compound	system	theory	remark	result
bare W(110) surface	reaction HfCl4 → HfCl3* + Cl* at a full inhibitor layer of (dimethylamino)trimethylsilane (bound by SiMe3(NMe2) → SiC5H14N* + ½ H2; 2.0 per nm²), surface cell area 1.48 nm², p = 10 Pa	transition-state theory on rev-vdW-DF2//r2SCAN+rVV10	not checked against measurements; from a constrained structure, not a true saddle; the inhibitors move aside, over an unknown barrier; the product can fall back, so it assumes a further step that takes 1 s; the rate leaves out the wait in a deeper state, so may be far too fast; the top may be a constrained point on the way into the layer; with estimated vibrations	common logarithm of the net per-site reaction rate in s⁻¹ at 150 °C, competition from other reactions ignored -3.5; common logarithm of the net per-site reaction rate in s⁻¹ at 250 °C, competition from other reactions ignored -3.0; common logarithm of the net per-site reaction rate in s⁻¹ at 350 °C, competition from other reactions ignored -4.0
amorphous SiO2 with 4.1 OH per nm²	reaction O-H* + HfCl4 → O-HfCl3* + HCl at a full inhibitor layer of pivalic acid (bound by tBuCOOH + OH* → C5H9O2* + H2O; 2.8 per nm²), less one molecule per cell,, 1.45 nm² cell, gas at 10 Pa	transition-state theory on r2SCAN+rVV10	not checked against measurements; one patch of a glass that a learned potential made; the slab has a lower form; with estimated vibrations	common logarithm of the net per-site reaction rate in s⁻¹ at 150 °C, competition from other reactions ignored 4.2; common logarithm of the net per-site reaction rate in s⁻¹ at 250 °C, competition from other reactions ignored 4.1; common logarithm of the net per-site reaction rate in s⁻¹ at 350 °C, competition from other reactions ignored 4.0
bare Ru(0001) surface	reaction Hf(OtBu)4 → C16H35HfO4* + H* (by C-H scission; Hf(OtBu)4 = tetrakis(tert-butoxo)hafnium) at a full inhibitor layer of butanethiol (bound by BuSH → C4H9S* + ½ H2; 5.7 per nm²), less one molecule per cell,, surface cell area 1.57 nm², p = 10 Pa	transition-state theory on rev-vdW-DF2//r2SCAN+rVV10	not checked against measurements; assumes that the H is carried off; with estimated vibrations	common logarithm of the net per-site reaction rate in s⁻¹ at 150 °C, competition from other reactions ignored -23.7; common logarithm of the net per-site reaction rate in s⁻¹ at 250 °C, competition from other reactions ignored -20.3; common logarithm of the net per-site reaction rate in s⁻¹ at 350 °C, competition from other reactions ignored -17.9
non-crystalline HfO2 with 6.7 surface OH groups per square nanometer	reaction O-H* + HfCl4 → O-HfCl3* + HCl at a full inhibitor layer of methanesulfonic acid (bound by MeSO3H + OH* → CH3SO3* + H2O; 4.2 per nm²), less one molecule per cell,, surface cell area 1.19 nm², p = 10 Pa	transition-state theory on optB88-vdW//r2SCAN+rVV10	not checked against measurements; one patch of a glass that a learned potential made; the reference layer relaxed to a lower form; with estimated vibrations	common logarithm of the net per-site reaction rate in s⁻¹ at 150 °C, competition from other reactions ignored 4.1; common logarithm of the net per-site reaction rate in s⁻¹ at 250 °C, competition from other reactions ignored 3.9; common logarithm of the net per-site reaction rate in s⁻¹ at 350 °C, competition from other reactions ignored 3.4
bare Cu(111)	reaction HfCp(NMe2)3 → C11H22HfN3* + H* (by C-H scission; HfCp(NMe2)3 = (cyclopentadienyl)tris(dimethylamido)hafnium) at a full inhibitor layer of 3-hexyne (bound by hexyne → C6H9* + ½ H2; 2.7 per nm²), less one molecule per cell,, 1.48 nm² cell, gas at 10 Pa	transition-state theory on rev-vdW-DF2//r2SCAN+rVV10	not checked against measurements; an unconfirmed saddle; assumes that the H is carried off; the inhibitors move aside, over an unknown barrier; with estimated vibrations	common logarithm of the net per-site reaction rate in s⁻¹ at 150 °C, competition from other reactions ignored -4.9; common logarithm of the net per-site reaction rate in s⁻¹ at 250 °C, competition from other reactions ignored -4.5; common logarithm of the net per-site reaction rate in s⁻¹ at 350 °C, competition from other reactions ignored -4.1
(2×1)-reconstructed Si(100) with each dimer capped by one OH and one H (OH groups all on the same side of the row)	reaction OH* + aniline → NHPh* + H2O, surface cell area 1.18 nm², p = 10 Pa	transition-state theory on optB88-vdW//r2SCAN+rVV10	r2SCAN+rVV10 missed its lab check on sticking probabilities; with estimated vibrations	common logarithm of the net per-site reaction rate in s⁻¹ at 150 °C, competition from other reactions ignored -9.5; common logarithm of the net per-site reaction rate in s⁻¹ at 250 °C, competition from other reactions ignored -8.0; common logarithm of the net per-site reaction rate in s⁻¹ at 350 °C, competition from other reactions ignored -7.0; common logarithm of the net per-site reaction rate in s⁻¹ at 450 °C, competition from other reactions ignored -6.2
β-Si3N4(0001) with 6.0 OH/nm² and 6.0 NH/nm²	reaction O-H* + HfCp2Cl2 → O-Hf(C5H5)Cl2* + CpH (HfCp2Cl2 = dichlorobis(cyclopentadienyl)hafnium), surface cell area 1.50 nm², p = 10 Pa	transition-state theory on ωB97M-V//r2SCAN+rVV10	r2SCAN+rVV10 missed its lab check on sticking probabilities; the slab has a lower form; with estimated vibrations	common logarithm of the net per-site reaction rate in s⁻¹ at 150 °C, competition from other reactions ignored -12.7; common logarithm of the net per-site reaction rate in s⁻¹ at 250 °C, competition from other reactions ignored -10.5; common logarithm of the net per-site reaction rate in s⁻¹ at 350 °C, competition from other reactions ignored -8.9; common logarithm of the net per-site reaction rate in s⁻¹ at 450 °C, competition from other reactions ignored -7.8
clean (100) surface of TiN	reaction AlMe3 → AlMe2* + Me* (AlMe3 = trimethylaluminium), surface cell area 1.16 nm², p = 10 Pa	transition-state theory on optB88-vdW//r2SCAN+rVV10	r2SCAN+rVV10 missed its lab check on sticking probabilities; the product can fall back, so it assumes a further step that takes 1 s; with estimated vibrations	common logarithm of the net per-site reaction rate in s⁻¹ at 150 °C, competition from other reactions ignored -12.6; common logarithm of the net per-site reaction rate in s⁻¹ at 250 °C, competition from other reactions ignored -10.3; common logarithm of the net per-site reaction rate in s⁻¹ at 350 °C, competition from other reactions ignored -9.3; common logarithm of the net per-site reaction rate in s⁻¹ at 450 °C, competition from other reactions ignored -10.0